Simulation summary

A (101) slab of zirconium bismuth oxide Zr₂BiO₂ (space group I4/mmm) (film 10.6 angstroms in thickness) was studied in rMS-RPBEl, where its E_vac − E_F equals 2.4 eV.
Within PBEsol, the (110) surface of CaPtZn3 (space group Cmcm) (5.1 Å film) is found to have an E_vac − E_F of 4.0 eV.
A (10-10) slab of intermetallic ScAgGa (space group P-62m) (film 19.2 angstroms in thickness) was studied in mBEEF, where its E_vac − E_F equals 3.9 eV.
Within r2SCAN, a film with its surfaces parallel to the (110) planes of intermetallic Ta₂W (thickness ≈ 9 Å, indexed as {611} in the underlying cubic cell, Mo substituted for the outermost W) is found to have an E_vac − E_F of 3.6 eV.
The (100) surface of TaPd (space group P4/nmm) (9.8 Å film) was studied in WC, where its E_vac − E_F equals 3.8 eV.
Within r2SCAN, a (010) slab of intermetallic CoPt₃Ni₃ (space group Imm2) (film 7.2 angstroms in thickness) is found to have an E_vac − E_F of 5.0 eV.
Within r2SCAN+SOC, a (001) slab of intermetallic TaAuAl (space group P4/nmm) (film 8.7 angstroms in thickness) is found to have an E_vac − E_F of 4.5 eV.
A (100) slab of intermetallic CaLa₂Ru (space group C2/m) (film 6.3 angstroms in thickness) was studied in PBEsol, where its E_vac − E_F equals 2.7 eV.
A film with its surfaces parallel to the (100) planes of intermetallic NiAu₅ (~13 Å thick ({100} of the parent tetragonal lattice)) was studied in MGGAC, where its E_vac − E_F equals 4.9 eV.
Within HSE12+SOC, a (11-20) slab of intermetallic Ni₂AuSn₂ (space group P3m1) (film 4.3 angstroms in thickness) is found to have an E_vac − E_F of 4.6 eV.
Within PBEsol, a (100) slab of K2NiF4-type distrontium ruthenate (film 9.6 angstroms in thickness) is found to have an E_vac − E_F of 3.2 eV.
A (100) slab of lanthanum yttrium phosphide LaY₄P₅ (space group Immm) (film 8.0 angstroms in thickness) was studied in PBEsol, where its E_vac − E_F equals 3.6 eV.
Zn(Ga) in a sheet of BiSb₂GaSe₆ (site fraction 1/4) was studied in LDA (remark: doubtful), where its E_vac − E_F equals 5.5 eV.
Within PBEsol, the (010) surface of BaCuCrTe3 (space group P21/m) (6.3 Å film) is found to have an E_vac − E_F of 3.7 eV.
A (010) slab of strontium mononitride (space group C2/m) (film 9.3 angstroms in thickness) was studied in PBEsol, where its E_vac − E_F equals 2.1 eV.
Within r2SCAN, a (100) slab of barium copper silicide BaCuSi (space group P4/nmm) (film 8.3 angstroms in thickness) is found to have an E_vac − E_F of 2.8 eV.